With PBEsol on r2SCAN+rVV10 geometries, we obtain for a free-standing (100) slab of polar orthorhombic (Pca21) ZrO2 with 6 cation layers (c is the polar axis, 1×2 in-plane supercell, bare, 1 Sn on Zr sites per 51 Å² cell, in the outermost cation layer) (remark: not checked against measurements; the doped film is only metastable) a solution energy (taking up rutile SnO2 and giving off monoclinic ZrO2) of -0.073 eV per Sn and a change in the vacuum level difference across the slab relative to the undoped slab (surface closer to the dopants minus surface farther away) of -0.09 eV.

Calculations on a (100)-oriented freestanding β-Ga2O3 (C2/m) film 6 cation layers thick (indexed on a 12.2 × 3.0 × 5.8 Å cell, 2×1 cell, bare, doped with 1 Sn for Ga and 1 N for O per 35 Å² cell, dopants in the outermost cation layer) with r2SCAN+rVV10 (remark: not checked against measurements) yield a solution energy (taking up rutile SnO2 and NH3 and giving off β-Ga2O3 and H2O) of 2.011 eV per Sn and a change in the vacuum level difference across the slab relative to the undoped slab (surface closer to the dopants minus surface farther away) of 0.10 eV.